Computed values

Cu1 Ga5 Ti4 (#83), (110) surface plane, 17.5-Å-thick slab / LDA / WF 3.8 eV
Ba3Ga4Si2 (C2/m), (110) surface, 8.1 Å film / HSE06 / WF 3.2 eV
WTi2VC4 (R3m), (11-20) surface, 6.0 Å film / PBEsol / WF 4.2 eV
Al1 Y6 Zn5 (#65), (010) surface plane, 7.5-Å-thick slab / HSE06 / WF 3.6 eV
Al3 Cu2 Ni1 Zr3 (#189), (10-10) surface plane, 5.6-Å-thick slab / LDA / WF 3.6 eV
F1 K2 N2 (#12), (010) surface plane, 3.8-Å-thick slab / r2SCAN / WF 1.2 eV
Hf1 Sc1 Te4 (#10), freestanding sheet, number of layers: 1 / LDA / WF 5.7 eV
Ba4 Cu1 Pd1 Zn2 (#187), (11-20) surface plane, 8.9-Å-thick slab / PBEsol / WF 2.6 eV
Ca3PdCu (P21/m), (010) surface, 8.3 Å film / r²SCAN+SOC / WF 2.9 eV
Mo3 Nb1 S4 Se4, freestanding sheet / TASK / WF 5.6 eV
Au1 Cu5 (#65), (100) surface plane, 7.3-Å-thick slab / rMS-RPBEl (remark: doubtful: the k-mesh, or the interpolation on it, may be too coarse) / WF 4.5 eV
Bi4 Ca1 Y3 (#13), (010) surface plane, 8.8-Å-thick slab / r²SCAN+SOC / WF 4.0 eV